Formula & Symmetry & Functional & Reflectance at 450 nm [%] & Reflectance at 550 nm [%] & Reflectance at 633 nm [%] & Reflectance at 650 nm [%] \\
\hline
Zr4Ni2N & Fd-3m & DFT-r2SCAN & 50 & 46 & 48 & 48 \\
Sc6Sn2BiTe3 & C2/m, No. 12 & r2SCAN+rVV10 & 39 & 41 & 42 & 42 \\
Mg6In3Al & P-3m1, No. 164 & DFT-r2SCAN & 87 & 86 & 88 & 88 \\
Sc5Ir4Pd & P4/mmm & DFT-r2SCAN & 34 & 51 & 64 & 66 \\
YMg3Ag2 & P6/mmm & DFT-r2SCAN & 60 & 59 & 61 & 62 \\
La3Y5Se8 & R-3m, No. 166 & r2SCAN+rVV10 & 17 & 44 & 60 & 63 \\
Sc4Pt2In & P63/mmc, No. 194 & DFT-r2SCAN & 36 & 42 & 52 & 54 \\
La2YHfAs4 & P2/m, No. 10 & r2SCAN+rVV10 & 38 & 38 & 36 & 36 \\
Sr2Pt3CuZn4 & P-4m2, No. 115 & DFT-r2SCAN & 51 & 64 & 65 & 64 \\
Nb3Cu4Si4 & Immm & DFT-r2SCAN & 49 & 50 & 50 & 49 \\
La7Zn3 & C2/m & DFT-r2SCAN & 67 & 70 & 68 & 68 \\
CrIrBe4 & F-43m, No. 216 & DFT-r2SCAN & 43 & 49 & 45 & 45 \\